Simulation summary

According to HSE06, ErAgTe2 in P-421m has a theoretical density of 7.53 g cm⁻³ and an E_compound − E_competing phases of -8 meV per atom. Experiment gives ErAgTe2 (P-421m) a density of 7.6 g/cm³ (tetragonal, AgGdTe2 type, single crystal, X-ray).

According to r2SCAN, Y4BiSe2 in Cmcm has a theoretical density of 6.30 g cm⁻³, an E_compound − E_competing phases of 20 meV per atom, an atomisation energy per atom of 4.86 eV/atom and a DOS at the Fermi level of 0.45 per eV per atom.

According to r2SCAN, FeCo2 in I4/mmm has a theoretical density of 8.56 g cm⁻³, an E_compound − E_competing phases of 6 meV per atom, an atomisation energy per atom of 4.83 eV/atom and a DOS at the Fermi level of 0.61 per eV per atom.

According to r2SCAN+rVV10, PdV2Se6 in C2/m has a theoretical density of 6.21 g cm⁻³, an E_compound − E_competing phases of 51 meV per atom, an atomisation energy per atom of 4.02 eV/atom and a DOS at the Fermi level of 0.25 per eV per atom.

At the r2SCAN+rVV10 level, BaPb2(CO3)2F2 in R-3m shows a theoretical density of 6.65 g cm⁻³, an E_compound − E_competing phases of -27 meV per atom and an atomisation energy per atom of 5.47 eV/atom.

At the r2SCAN level, Sr8Pd23AuO32 in I-4m2 shows a theoretical density of 7.98 g cm⁻³, an E_compound − E_competing phases of 9 meV per atom, an atomisation energy per atom of 4.46 eV/atom and a DOS at the Fermi level of 0.15 per eV per atom.

According to r2SCAN, Zr5O2N4 in C2/m (nonmagnetic calculation) has a theoretical density of 6.46 g cm⁻³, an atomisation energy per atom of 7.07 eV/atom and a DOS at the Fermi level of 0.32 per eV per atom.

According to r2SCAN+rVV10, SrSn3Se4 in Pm-3m has a theoretical density of 5.66 g cm⁻³, an E_compound − E_competing phases of 36 meV per atom, an atomisation energy per atom of 3.79 eV/atom and a DOS at the Fermi level of 0.01 per eV per atom.